DFT results

- silica (SiO2) (space group P6222): LDA (remark: doubtful: it includes the strain energy of another functional's geometry) ΔE relative to Pccn -2.57 meV per atom